DFT results

With DFT (r2SCAN), we obtain for brownmillerite Sr2In2O5 (space group Ima2) (-0.5% uniaxial strain along [010]) a mean electron mass of 0.32 electron masses.

Calculations on C16H11IO (space group P1) (at 2 GPa) with DD-PBE0 yield a computed band gap of 3.35 eV.

With DFT (PBEsol), we obtain for trigonal ordered Cd$_{0.5}$Zn$_{0.5}$S (space group P3m1, no. 156) (-2% biaxial strain parallel to (0001)) a volume of 21.4 Å³ per atom.

With DFT (PBEsol), we obtain for tetragonal Ni$_{4}$Pt$_{5}$Rh (space group P4/mmm, no. 123) an elastic constant C33 of 310.1 GPa, an elastic constant C44 of 137.5 GPa, a largest spin moment on one atom of 0.686 μB, a Poisson's ratio (Hill average) of 0.320, a longitudinal speed of sound in a polycrystal of 4.872 km/s and a transverse speed of sound in a polycrystal of 2.508 km/s.